First-principles data

Calculations on Ir₂SbAsS₂ (space group P2₁) with PBE0 yield a calculated bandgap energy of 2.80 eV.
With OFR2, we obtain for GeSeO (space group P3₁) an enthalpy of mixing ΔH_mix from the P3121 end members GeO₂ and GeSe₂ of 80.01 meV/atom.
Calculations on ZrIrPtZn(100) surface (space group I-4m2) (4.1 Å thick film) with DFT-PBEsol yield a density of states N(E) averaged over approximately EF ± 0.2 eV of 0.600 states/eV per atom.
Calculations on a sheet of ZrSeHI (space group R3m) (3 layers) with r2SCAN+D3(BJ) yield a cleavage energy Ecl of 0.61 J m⁻².
With r2SCAN+rVV10, we obtain for Mg11ScB4N12 (space group Cm) (far pair) a calculated max. energy gap near EF of 1.175 eV and a calculated energy of the lowest unoccupied state relative to the highest occupied state of 1.175 eV.
Calculations on Ti substituting for Zn (Ti_Zn) in chalcopyrite zinc tin diphosphide (1 of 8 replaced) with DFT-r2SCAN yield a lattice parameter a of 5.672 Å, a cell parameter along the c axis of 11.36 Å, a ⟨d⟩ from the doped site to its 4 NNs of 2.450 Å and a per-atom volume change ΔV/V0 of 1.145 %.
With DFT-HSE06, we obtain for Zr₂NbCN₂ (space group P-3m1) a density of states N(E) averaged over approximately EF ± 0.2 eV of 0.263 states/eV per atom.
Calculations on the (101) surface of Sr2Sb2Te (space group I4/mmm) (16.6 Å film) with DFT-HSE06 yield a calculated bandgap energy of 0.23 eV.
With DFT-PBEsol, we obtain for a thin (001)-oriented layer of Pd₄Au₃ (roughly 10 Å in thickness, a {110} face of the cubic parent, outermost palladium substituted with nickel) a calculated bandgap energy of 0.00 eV.
With DFT-PBEsol, we obtain for the (100) surface of Ti4Fe (space group I4/m) (10.6 Å film) an E_surf of 2.44 J m⁻².
With DFT-HSE06, we obtain for the (010) surface of α-Rb2Te (space group Pnma) (11.0 Å film) an E_surf of 0.20 J m⁻².
With r2SCAN+SOC, we obtain for Mg substituting for Ca (Mg_Ca) in CaIrAl₄Si₂ (space group P4/mmm) (1 of 4 replaced) a density of states N(E) averaged over approximately EF ± 0.4 eV of 0.199 states/eV per atom.
Calculations on Ga substituting for Al (next to 9 Al and 3 Zn) in Ag3Zn2Al6 (space group R-3m) (1 in 24) with PET-OMat-S (machine-learned potential) yield a substitution energy E_sub of 0.11 eV.
Calculations on SrMg₂Pt (space group Cmcm) with r2SCAN+SOC yield a calculated bandgap energy of 0.00 eV.
Calculations on the (100) surface of barite-type barium chromate(VI) (4.5 Å thick film) with rMS-RPBEl yield an electron affinity (EA) of 3.27 eV.
With DFT-r2SCAN, we obtain for Tl₂SeBr₆ (space group I4/m) an E_form of -0.68 eV/atom.
Calculations on a neutral Se-on-S antisite defect (Se_S) (site 1 of 2) in Cd₅S₂SeTe₂ (space group Cm) (30-atom supercell) with DD-RSH-CAM yield a calculated max. energy gap near EF of 1.385 eV and a calculated energy of the lowest unoccupied state relative to the highest occupied state of 1.385 eV.
With DFT-r2SCAN, we obtain for a neutral Au vacancy defect (Vac_Au) (site 4 of 5) in CrAu₁₂In₃ (space group P4/mmm) (32-atom supercell) an avg. 1NN radial relaxation around the defect (+ outward, − inward) of -0.053 Å and a maximum host-atom displacement Δr_max of 0.120 Å.
With DFT-r2SCAN, we obtain for BaPt₄Si₄(100) surface (space group I4/m) (8.4 Å thick film) an E_surf of 1.26 J m⁻².
Calculations on Ni substituting for Ta (Ni_Ta) in ditantalum silicide (Ta₂Si) (space group I4/mcm) (1 of 16 replaced) with DFT-r2SCAN yield a density of states N(E) averaged over approximately EF ± 0.4 eV of 0.533 states/eV per atom.
With DFT-PBEsol, we obtain for TiMn2Sb (space group Fm-3m) (remark: without LO-TO splitting) a top zone-centre optical mode of 259 cm-1.
With TASK, we obtain for Cr₂As(001) surface (space group P4/nmm) (6.2 Å thick film) (remark: doubtful) a work function Φ of 3.51 eV.
Calculations on Ni substituting for Ir (Ni_Ir) in D019 MoIr₃ (1 of 18 replaced) with DFT-PBEsol yield a substitution energy E_sub of 0.52 eV.
With rVV10, we obtain for a 2D sheet of tantalum(IV) telluride (TaTe₂) (space group R3m) (1-layer-thick film) a density of states N(E) averaged over approximately EF ± 0.2 eV of 0.995 states/eV per atom.